{"formula": "Bi2OS2", "sg": "P4/nmm", "xc": "r²SCAN+D4", "remark": "without LO-TO splitting", "top optical phonon [cm-1]": 483}
{"formula": "Zn2Ni3Y", "sg": "P6/mmm", "xc": "r²SCAN+rVV10", "net moment [μB/atom]": 0.0}
{"formula": "rock-salt calcium telluride", "xc": "r2SCAN", "energy of formation [eV/atom]": -1.9, "measured": "formation enthalpy = -272.1 kJ/mol"}
{"formula": "In2NiMg2La", "sg": "Cmcm", "xc": "r2SCAN", "density [g/cm³]": 5.73, "cohesive energy [eV/atom]": 3.18, "states at Fermi level [per eV per atom]": 0.424}
{"formula": "ScLuO2I2", "sg": "Pma2", "xc": "optB86b-vdW", "net moment [μB/atom]": 0.0}
{"formula": "CoThSb", "sg": "P63mc", "xc": "r2SCAN", "energy of formation [eV/atom]": -0.6}
{"formula": "double perovskite MoDyBa2O6", "xc": "r2SCAN", "energy of formation [eV/atom]": -3.1}
{"formula": "Y2CBr2", "sg": "R-3m", "xc": "derived from a calculation of effective masses (r²SCAN on HSE06+D3's structure, without spin-orbit coupling)", "limited density-of-states mass of the electrons in r2SCAN [mₑ]": 1.22}
{"formula": "In7Pd2Pr", "sg": "I4/mmm", "xc": "r²SCAN+rVV10", "density [g/cm³]": 8.33, "energy above competing phases [meV/atom]": -5, "states at Fermi level [per eV per atom]": 0.29}
{"formula": "Tl3SbO3", "sg": "R3m", "xc": "HSE06", "calculated least direct gap [eV]": 2.66, "density [g/cm³]": 8.00, "energy above competing phases [meV/atom]": 160}
{"formula": "ScP3O8F2", "sg": "P1", "xc": "r2SCAN", "density [g/cm³]": 2.14, "cohesive energy [eV/atom]": 5.53}
{"formula": "rock-salt SnP", "sg": "Fm-3m", "xc": "r2SCAN", "volume [Å³/atom]": 21}